According to RPBE//rev-vdW-DF2, cyclo[CH(SiH2)CHCHCHCH] adsorbed on Ni/Si-terminated NiSi(010) (axes b < a < c) (remark: the same calculation in rev-vdW-DF2 missed its lab check) has a ΔEf (vs. SiH₄(g), CH₄(g), H₂(g)) of 5.55 eV.
At the DFT (r2SCAN) level, an O atom (bonded to 1 Ga and 2 Zn; 3.61 Å from the defect) at an O vacancy holding two H (charge +2; as one H on metal and a hydroxyl; the missing O was bonded to 1 In, 1 Ga and 1 Zn; nearest metals Ga at 1.6 Å, Zn at 2.0 Å, Zn at 3.0 Å, In at 3.0 Å and In at 3.6 Å) in amorphous InGaZnO₄ with a low mass density of 5.24 g cm⁻³ (remark: not checked against measurements; a learned potential made the glass; without the cell's charged background, about 0.2 eV higher per unit of positive charge; with the core hole its sign may differ) shows an O 1s binding energy shift without final-state effects, relative to the O average in the defect-free film of -0.30 eV and an initial-state contribution to the O 1s binding energy shift, referenced to the same atom with no defect present of 0.07 eV.
At the transition-state theory on ωB97M-V//r²SCAN+rVV10 level, methoxo(methyl)bis(methylcyclopentadienyl)hafnium adsorbed on a full inhibitor layer of trimethoxy(propyl)silane (bound by Si(nPr)(OMe)3 + H* → SiC5H13O2* + CH4O; 2.5 per nm²), less one molecule per cell, on amorphous HfO2 with 6.7 OH per nm² (1.19 nm² cell, gas at 10 Pa) (remark: not checked against measurements; one patch of a glass that a learned potential made; with estimated vibrations) shows a log10 of the equilibrium site occupancy (fraction of sites) by the intact molecule at 250 °C, neglecting reactions of -3.5.
At the ωB97M-V without VV10//ωB97X-D3(BJ) level, gaseous GaH(OH2) (name: aquahydridogallium) shows a μ of 3.19 D.
At the HSE06-D3(BJ)//r²SCAN+rVV10 level, the reaction Hf* + 4 F* + 4 HCl(g) → Hf vacancy + HfCl4(g) + 4 HF(g) at a top Hf atom (originally bonded to 6 F) on HfOF₂ in the amorphous phase (lateral cell area of 1.39 nm²) (remark: r2SCAN+rVV10 missed its lab check on which materials etch; one site of one small amorphous model) shows an overall reaction energy per removed atom of 3.04 eV.
At the rev-vdW-DF2 level, Ni(CH3CH(CH3)NC(CH3)NC(CH3)CH3)(iPr-amd) adsorbed on Al/Ni-terminated NiAl(110) (iPr-amd: N,N'-diisopropylacetamidinate) (remark: some starts fell apart, so it may be short-lived) shows a shortest bond from adsorbate Ni to surface Ni of 2.34 Å, a minimum bond length from adsorbed-species nickel to surface aluminum of 2.49 Å, a minimum bond length from adsorbed-species carbon to surface aluminum of 2.10 Å, a minimum bond length from adsorbed-species nitrogen to surface nickel of 2.00 Å, a minimum bond length from adsorbed-species nitrogen to surface aluminum of 1.98 Å and a max. C-C bond length (adsorbate) of 1.53 Å.
According to r²SCAN+rVV10, the band of the rock of CH3 bonded to Ru and Si (mixed with the rock of CH3 bonded to Si; the highest in wavenumber of 3 such; one mode per cell) at the reacting site before the step Cl* + SiMe3* → SiMe3Cl (earlier: SiMe3Cl dissociates at its bond to Cl) on clean Ru(0001) (lateral cell size 1.0 nm²) (remark: such values missed their lab check in r2SCAN+rVV10) has a harmonic frequency ω of 827 1/cm and a harmonic wavenumber ν̃ of the deuterated analogue (D instead of H) of 676 1/cm.
According to PBE0-D3(BJ)/SMD//B3LYP-D4 with no outer waters, the aqueous conversion of [Hg(C3H4N2)(H2O)5]²⁺ (distorted octahedral, singlet, ligand bound by 1 ring N, protonated at ring N) to [Hg(C3H4N2)(H2O)]²⁺ (linear, singlet, ligand bound by 1 ring N, protonated at ring N) (balanced by liquid water; ligand, in any protonation state: imidazole) (remark: not checked against measurements) has a ΔG°(25 °C) of 0.3 kJ mol⁻¹.